Sc4InGa3N8 (P3m1, trigonal), neutral Ga vacancy (site 2 of 3), 48-atom supercell / r²SCAN (remark: doubtful: the cells may differ in a second way, such as a distortion that only some of them made, so their differences needn't come from the stated change) / computed width of the largest electronic gap close to EF: 0.987 eV / computed occupied-unoccupied gap: 0.194 eV
L12 NbRh3, (111) face, 6.7-Å-thick slab / HSE12+SOC (remark: doubtful: it includes the strain energy of another functional's geometry) / surface energy per unit area: 2.76 J m⁻²
Cd2PbGeP4 (I-4) / r²SCAN / density: 5.280 g cm⁻³ / mean nearest-neighbour distance: 2.433 Å / lattice parameter along the a axis: 5.879 Å / cell parameter along the c axis: 11.44 Å / mean interatomic distance between germanium and its 4 nearest neighbouring atoms: 2.339 Å / mean interatomic distance between lead and its 4 nearest neighbouring atoms: 2.614 Å
La2Pt4Ga3Si (C222, orthorhombic), Ge substituting for Ga (5-fold site), substitution level 1/9 / r²SCAN / substitution energy: 0.05 eV
2H-tantalum diselenide, Nb substituting for Ta, substitution level 1/8 / DFT-LDA (remark: doubtful: it includes the strain energy of another functional's geometry) / substitution energy: -0.11 eV
Pb7Se5Te2 (C2/m), In substituting for Pb (site 1 of 4), 1 in 21 / DFT-LDA / computed width of the largest electronic gap close to EF: 0.364 eV / computed occupied-unoccupied gap: 0.000 eV
Sr2MnSi2O7 (P-421m), neutral Sr-on-Mn antisite, 48-atom cell / r²SCAN / total spin moment per cell: 15 Bohr magnetons / maximum atom-resolved spin moment: 4.177 Bohr magnetons
Ga4N3P (R3m, rhombohedral), (11-20) face, 8.3-Å-thick slab / GGA-PBEsol / electron affinity χ: 4.42 eV
WTi3O8 (Immm, orthorhombic) / MACE-MPA-0 (machine-learned potential) / lowest q = 0 optical phonon frequency ν_opt (minus sign if imaginary): -96.73 1/cm
La3YSc2O6 (C2/m) / r²SCAN / density: 4.791 g cm⁻³ / mean nearest-neighbour distance: 2.153 Å / lattice parameter along the a axis: 6.650 Å / lattice parameter b: 11.51 Å / cell parameter along the c axis: 6.645 Å / conventional unit-cell parameter β: 109.5 deg
CaAuIn (Pnma, orthorhombic) / GGA-PBEsol / E_f: -0.70 eV per atom
SnGeIn4Se8 (R3m, rhombohedral) / EV93 / near-Fermi-level density of states (DOS, window half-width ≈ 0.4 eV): 0.232 states/eV per atom
Ta2Ti2Cu3 (P3m1) / HSE / transverse elastic wave velocity in the polycrystal: 2.296 km/s / Debye temperature ΘD from the average sound velocity: 312.0 K
In5NP3As (R3m, rhombohedral), (11-20) face, 6.1-Å-thick slab / TM / electron affinity χ: 4.32 eV
In5Ga3 (Fmmm, orthorhombic) / GGA-PBEsol / bulk elastic modulus: 49 GPa
Mg3Zn3S4Se2 (Cm) / GW (G0W0 from r2SCAN) / computed width of the largest electronic gap close to EF: 3.635 eV / computed occupied-unoccupied gap: 3.635 eV
SrZn3 (Pmmn) / r²SCAN / lattice parameter along the a axis: 4.284 Å / lattice parameter b: 6.918 Å / cell parameter along the c axis: 6.019 Å
UIr2Ge2 (P4/nmm, tetragonal), (100) face, 4.1-Å-thick slab / HSE (remark: not the ground state) / near-Fermi-level density of states (DOS, window half-width ≈ 0.2 eV): 0.299 states/eV per atom / spin polarization P close to the Fermi level: -10.05 %
BaScP (P4/nmm, tetragonal) / DFT-LDA / computed energy band gap: 0.00 eV
PtSTe (P2_1/m, monoclinic), (010) face, 13.6-Å-thick slab / MACE-MPA-0 (machine-learned potential) / surface energy per unit area: 0.83 J m⁻²
orthorhombic Pd2Sn, W substituting for Sn, substitution level 1/8 / MS-B86bl / near-Fermi-level density of states (DOS, window half-width ≈ 0.4 eV): 0.474 states/eV per atom
AuBi, film with its surfaces parallel to the (10-10) planes, roughly 12 Å in thickness, outermost Bi sites occupied by Pb / HISS / near-Fermi-level density of states (DOS, window half-width ≈ 0.2 eV): 0.273 states/eV per atom
strontium pyrophosphate (C2/m, monoclinic) / r²SCAN / E_f: -2.96 eV per atom
D03 Fe3Ga, Ni substituting for Ga, substitution level 1/8 / DFT-LDA / near-Fermi-level density of states (DOS, window half-width ≈ 0.4 eV): 1.120 states/eV per atom / spin polarization P close to the Fermi level: -31.34 % / total spin moment per cell: 50.25 Bohr magnetons / maximum atom-resolved spin moment: 2.401 Bohr magnetons